Calculated properties

Crystal	Symmetry	Functional	Optimally tuned short-range exact-exchange fraction [%]	Spread Ω of the Wannier function used in the optimal tuning [Å²]
SrCaSi	No. 62	an optimally tuned hybrid (PBE-based)	14.9	5.11
RuTeSe	No. 198	an optimally tuned hybrid (PBE-based)	4.7	2.17
monoclinic lanthanum tantalate	-	an optimally tuned hybrid (PBE-based)	24.0	1.17
tetragonal TlInSe2	I4/mcm	an optimally tuned hybrid (PBE-based)	26.6	3.30
ordered Cd0.5Zn0.5Te0.75Se0.25	No. 5	an optimally tuned hybrid (PBE-based)	34.4	3.57
Li2CdSiTe2S2	No. 5	an optimally tuned hybrid (PBE-based)	36.9	2.88
Li3Ag2AuGa6O12	C2/m	an optimally tuned hybrid (PBE-based)	28.6	1.63
AlAsSe3	No. 12	an optimally tuned hybrid (PBE-based)	34.7	2.28
HgF2 (mercuric fluoride)	No. 136	an optimally tuned hybrid (PBE-based)	34.8	0.56
BeSnP2	No. 122	an optimally tuned hybrid (PBE-based)	21.6	6.85
zinc-blende GaAs	F-43m	an optimally tuned hybrid (PBE-based)	25.3	3.67
ordered MgTe0.25Se0.75	No. 166	an optimally tuned hybrid (PBE-based)	36.4	3.03
In5RhTe3O18	No. 5	an optimally tuned hybrid (PBE-based)	18.9	3.66